First-principles data

formula, space group, case, theory, e²qQ/h of ²⁷Al [MHz], net unpaired spin inside the atomic Voronoi polyhedron [electrons]
wurtzite aluminum nitride, -, "S substitutional on N, charge 0, spin 1/2, about Cs symmetry, nucleus: Al with 4 N at 1.88 to 1.91 Å, 3.26 Å from the atom with the most spin", DD-PBE0 on HSE06 geometries, -2.53, 0.012
alpha-aluminium oxide, "R-3c, rhombohedral", "complex formed by a C substitutional on Al and a La substitutional on Al, charge +2, spin 1/2, about C1 symmetry, nucleus: Al with 6 O at 1.80 to 1.98 Å, 1.85 Å from the atom with the most spin", DD-PBE0 on HSE06 geometries, -6.79, -0.008